{"compound": "orthorhombic Cs2PdBi2", "space_group": "Cmcm", "method": "DFT-HSE06", "calculated E_g [eV]": 0.99}
{"compound": "GaSiO3", "space_group": "P1", "system": "no spin", "method": "DFT-r2SCAN", "formation energy from the elements [eV per atom]": -2.41}
{"compound": "tetragonal ordered LiIn0.5Al0.5S2(112)", "space_group": "I-4", "method": "DFT-r2SCAN", "surface formation energy [J/m2]": 0.73}
{"compound": "kesterite Ag2ZnSnTe4(110)", "method": "r2SCAN+rVV10", "surface formation energy [J/m2]": 0.51}